Computed values

When silver at the silicon position in zinc-blende Si0.5Ge0.5 (No. 216) (chemically ordered alloy, total spin moment of 2 μ_B in the +1 charge state and 1 μ_B in the 0 charge state) is calculated with HISS (remark: the spin is unsure; this method missed its lab check), the (0/+1) CTL above the VBM is 0.25 eV and the (0/+1) CTL below the CBM is 1.10 eV.
We ran DD-RSH-CAM on cobalt at the tantalum position in B-Ta2O5 (remark: less sure for a partly filled d or f shell; an unsure finite-size correction; the carriers may be the host's own; a charge may not be stable; this method missed its lab check) and found that its (+4/+6) CTL above the VBM is 1.43 eV and its (+4/+6) CTL below the CBM is 4.21 eV.
When bismuth at the gallium position in luzonite-type Ga0.75Al0.25As (alloy with ordered site occupancies) is calculated with r2SCAN with HSE06 band edges (remark: spin-orbit coupling matters here, and is left out; a charge may not be stable), the (+1/+2) CTL above the VBM is 0.27 eV and the (+1/+2) CTL below the CBM is 1.40 eV.
We ran HSE06 on the adjacent Nb_W–P_S complex in free-standing monolayer 2H-WS2 (remark: depends on the cell's size; such values missed their lab check) and found that its (0/+1) CTL above the VBM is -0.21 eV, its (0/+1) CTL below the CBM is 2.58 eV and its vacuum-aligned ε(+1/0) is -6.33 eV.
We ran PBEsol on r2SCAN geometries on interstitial Mn in amorphous Al2O3 (most stable site in each amorphous cell, cell-averaged) (remark: not checked against measurements; a learned potential made the glass) and found that its (+2/+3) CTL above the VBM is 0.85 eV.
When lithium at the gallium position next to zinc at the gallium position in wurtzite GaN (net spin moment: 1 μB for charge 0, 2 μB for charge -1, metastable defect configuration for charge -1) is calculated with HISS (remark: this method missed its lab check), the (−1/0) CTL above the VBM is 3.30 eV and the (−1/0) CTL below the CBM is 0.76 eV.
When lead at the zinc position in zincite (ZnO) (spin-polarized, total moment 0 μB at charge state +2 and 1 μB at charge state +1) is calculated with DD-r2SCAN, the (+1/+2) CTL above the VBM is 1.46 eV and the (+1/+2) CTL below the CBM is 1.89 eV.
When potassium at the aluminum position in ordered Ga0.125Al0.875N (No. 8) (ordered alloy, Wyckoff position 2a, coordinated by 4 N at an average distance of 1.90 Å) is calculated with HSE06 (remark: the host's gap may be too narrow), the (+1/+2) CTL above the VBM is 0.49 eV, the (+1/+2) CTL below the CBM is 4.74 eV, the (0/+1) CTL above the VBM is 0.97 eV and the (0/+1) CTL below the CBM is 4.26 eV.
We ran DD-r2SCAN on substitutional boron next to substitutional gallium in diamond cubic Si (spin-polarized, total moment 1 μB at charge state -1 and 0 μB at charge state -2) (remark: the pair isn't bound at some charges) and found that its (−2/−1) CTL above the VBM is 0.44 eV and its (−2/−1) CTL below the CBM is 0.71 eV.
When zirconium at the antimony position in stibnite Sb2S3 (4c site, 5-fold coordinated by sulfur, average site–S distance 2.70 Å) is calculated with r2SCAN+rVV10 with HSE06 band edges (remark: a lower state may be missing; less sure for a partly filled d or f shell; this method missed its lab check), the (−1/+1) CTL above the VBM is 1.40 eV and the (−1/+1) CTL below the CBM is 0.43 eV.
When 1T-HfS2 (monolayer, free-standing), defect: Li adatom is calculated with rev-vdW-DF2 (remark: a shallow level, mostly set by the cell's size; depends on the cell's size; such values missed their lab check), the (0/+1) CTL above the VBM is 1.00 eV, the (0/+1) CTL below the CBM is 0.22 eV and the vacuum-aligned ε(+1/0) is -5.51 eV.
When potassium at the aluminum position in w-AlN (spin-polarized, total moment 0 μB at charge state 0 and 1 μB at charge state -1) is calculated with HSE06 (remark: the spin is unsure; may be a broken-symmetry spin state), the (−1/0) CTL above the VBM is 1.65 eV and the (−1/0) CTL below the CBM is 3.95 eV.
When nickel at the yttrium position in cubic Y2O3 (Y site surrounded by 6 O atoms averaging 2.28 Å away, m_tot(q = -1) = 2 μB, m_tot(q = -2) = 1 μB, q = -2 not in its ground-state configuration) is calculated with DD-r2SCAN, the (−2/−1) CTL above the VBM is 5.99 eV and the (−2/−1) CTL below the CBM is 0.83 eV.
When F on O's site next to Sr on La's site in rhombohedral LaAlO3 (R-3c) (in its lowest form at each charge) is calculated with HSEsol (remark: not checked against measurements), the (0/+1) CTL above the VBM is 0.06 eV.
When carbon at the phosphorus position in ordered Ga0.25Al0.75P (No. 215) (alloy with ordered site occupancies) is calculated with HSE06 + a hydrogenic model with r2SCAN's band mass (remark: not checked against measurements), the (−1/0) CTL above the VBM is 0.12 eV and the (−1/0) CTL below the CBM is 2.19 eV.
When niobium at the aluminum position in Al7BN8 (No. 8) (atomically ordered alloy, substitution at the 4b Wyckoff site, 4 neighbouring N atoms, average site–N distance 1.90 Å) is calculated with r2SCAN with HSE06 band edges (remark: less sure for a partly filled d or f shell; the carriers may be the host's own; a charge may not be stable; the host's gap may be too narrow), the (−2/−1) CTL above the VBM is 4.68 eV and the (−2/−1) CTL below the CBM is 0.40 eV.
We ran r2SCAN+rVV10 with HSE06 band edges on titanium at the aluminum position in ordered AlSb0.5As0.5 (No. 115) (alloy with ordered site occupancies) (remark: spin-orbit coupling matters here, and is left out; less sure for a partly filled d or f shell; this method missed its lab check) and found that its (0/+1) CTL above the VBM is 0.61 eV and its (0/+1) CTL below the CBM is 0.73 eV.
We ran r2SCAN with HSE06 band edges on Br on O's site in B-Nb2O5 (C2/c) (on the 4e site with 2 Nb neighbours at a mean 1.93 Å) (remark: an unsure finite-size correction; the host's gap is unsure; this method missed its lab check) and found that its (+1/+7) CTL above the VBM is 1.22 eV and its (+1/+7) CTL below the CBM is 2.84 eV.
When lead at the zinc position in ordered Mg0.5Zn0.5Se (No. 115) (alloy with ordered site occupancies) is calculated with r2SCAN+rVV10 with HSE06 band edges (remark: spin-orbit coupling matters here, and is left out; the host's gap may be too narrow), the (+1/+2) CTL above the VBM is 0.43 eV, the (+1/+2) CTL below the CBM is 2.51 eV, the (0/+1) CTL above the VBM is 1.04 eV and the (0/+1) CTL below the CBM is 1.91 eV.
We ran HSE06 on Ge on P's site in InAlP2 (P-4m2) (remark: not checked against measurements) and found that its (0/+1) CTL above the VBM is 0.25 eV, its (0/+1) CTL below the CBM is 2.01 eV, its (−1/0) CTL above the VBM is 0.65 eV and its (−1/0) CTL below the CBM is 1.61 eV.
When a silver interstitial in ferroelectric SrBi2Ta2O9 is calculated with G0W0 from r2SCAN + r2SCAN relaxation energies (remark: a lower state may be missing; less sure for a partly filled d or f shell; a charge may not be stable; the host's gap is unsure; not converged with the cell's size; not checked against measurements), the (+2/+3) CTL above the VBM is 1.06 eV and the (+1/+2) CTL above the VBM is 1.01 eV.
We ran HSE06 on bismuth at the silicon position in sinoite (Si2N2O) (spin-polarized, total moment 0 μB at charge state +1 and 1 μB at charge state 0) and found that its (0/+1) CTL above the VBM is 1.90 eV and its (0/+1) CTL below the CBM is 4.70 eV.
When platinum at the gallium position in zinc-blende GaP (No. 216) (most stable geometry for each charge state) is calculated with DD-r2SCAN (remark: the spin is unsure; not checked against measurements), the (0/+1) CTL above the VBM is 0.28 eV, the pressure coefficient of ε(+1/0) − EV is 2 meV/GPa and the ∂(E_CBM − ε(+1/0))/∂P is -20 meV/GPa.
When an iron interstitial in monoclinic HfO2 (No. 14) (spin-polarized, total moment 3 μB at charge state +3 and 4 μB at charge state +2) is calculated with r2SCAN (remark: the spin is unsure; this method missed its lab check), the (+2/+3) CTL above the VBM is 1.48 eV and the (+2/+3) CTL below the CBM is 3.11 eV.
When W on Al's site in InAl3As4 (P-43m) (an ordered alloy) is calculated with r2SCAN with HSE06 band edges (remark: spin-orbit coupling matters here, and is left out; less sure for a partly filled d or f shell), the (0/+1) CTL above the VBM is 1.28 eV, the (0/+1) CTL below the CBM is 0.87 eV, the (−1/0) CTL above the VBM is 1.98 eV and the (−1/0) CTL below the CBM is 0.17 eV.
When a molybdenum interstitial in zinc-blende ZnS (No. 216) is calculated with r2SCAN with HSE06 band edges (remark: a lower state may be missing; less sure for a partly filled d or f shell; an unsure finite-size correction; the host's gap may be too narrow), the (+2/+3) CTL above the VBM is 0.87 eV and the (+2/+3) CTL below the CBM is 2.51 eV.
When an arsenic interstitial in rock-salt PbSe is calculated with G0W0 from r2SCAN + r2SCAN+rVV10 relaxation energies (remark: a lower state may be missing; spin-orbit coupling matters here, and is left out; not converged with the cell's size; not checked against measurements), the (−1/+1) CTL above the VBM is 0.50 eV.
When a silicon-on-carbon antisite next to vanadium at the silicon position in 4H-SiC (most stable geometry for each charge state) is calculated with r2SCAN (remark: not checked against measurements), the (−1/0) CTL above the VBM is 1.93 eV, the pressure coefficient of ε(0/-1) − EV is 9 meV/GPa and the ∂(E_CBM − ε(0/-1))/∂P is -7 meV/GPa.
When osmium at the gallium position in monoclinic Ga2O3 (Ga site surrounded by 6 O atoms averaging 2.00 Å away, m_tot(q = +1) = 2 μB, m_tot(q = 0) = 1 μB) is calculated with HISS (remark: this method missed its lab check), the (0/+1) CTL above the VBM is 3.95 eV and the (0/+1) CTL below the CBM is 1.44 eV.
When a zinc-on-gallium antisite next to the gallium vacancy in InGaZnO4 (No. 10) (ordered cations, spin moment of 4 μB in the +2 charge state and 3 μB in the +1 charge state) is calculated with DD-r2SCAN (remark: the same atoms are lower as another defect), the (+1/+2) CTL above the VBM is 0.78 eV and the (+1/+2) CTL below the CBM is 3.30 eV.
When phosphorus at the beryllium position in wurtzite BeO (No. 186) is calculated with r2SCAN with HSE06 band edges (remark: an unsure finite-size correction; the host's gap may be too narrow), the (−5/−3) CTL above the VBM is 8.80 eV and the (−5/−3) CTL below the CBM is 0.77 eV.
When C on Si's site next to Mg on Si's site in α-quartz SiO2 (P3221) (in its lowest form at each charge) is calculated with DD-r2SCAN (remark: not checked against measurements), the (−2/−1) CTL above the VBM is 5.19 eV, the pressure coefficient of ε(-1/-2) − EV is -127 meV/GPa and the ∂(E_CBM − ε(-1/-2))/∂P is 256 meV/GPa.